DFT results

Within r2SCAN meta-GGA, CrRu2ZnCd (space group Pmmn) is found to have a theoretical band gap E$_{g}$ of 0.00 eV.

Within MACE-MPA-0 (machine-learned potential), GaMn$_{5}$ (space group Cmmm) ((001)-plane biaxial strain: +1%) (remark: doubtful: it relaxed to a cell whose proportions differ from the given one's by over 8%) is found to have an average volume per atom of 12.0 Å³ per atom.

Within MACE-MPA-0 (machine-learned potential), Mo$_{7}$Nb (space group P4/mmm) (under an applied pressure of 5 GPa) is found to have an average volume per atom of 15.7 Å³ per atom.

Within r²SCAN+D3(BJ), F (space group Cmce) (remark: doubtful) is found to have a cell length a of 4.907 Å, a lattice parameter b of 3.250 Å, a unit-cell parameter c of 6.438 Å and an average nearest-neighbor distance of 1.416 Å.